DFT results

compound & case & theory & remark & bond length C-H [Å] & bond length C-N [Å] & bond length C-C [Å] & height above the adsorbate-free surface's top heavy atom [Å] \\
\hline
a-Ta2O5 (4.7 OH/nm²) & C atom (in C6H17HfN2O; bonded to 2 H, N and C; one of 2 alike) of the adsorbed product of the step O-Hf(NEtMe)3* + H2O → O-Hf(NEtMe)2(OH)* + HNEtMe (earlier: Hf(NEtMe)4 binds at O-H and loses NEtMe as HNEtMe), areal coverage of 0.79 per square nanometer & r2SCAN+rVV10 & one small patch, and a learned potential made the glass; the surface is metastable, as it has a lower form; the product may have lower forms & 1.10 & 1.45 & 1.53 & 0.8 \\